Simulation summary

Q: What does GGA-PBEsol give for WTa2O8 in Cm?
A: The volume is 14 Å³ per atom.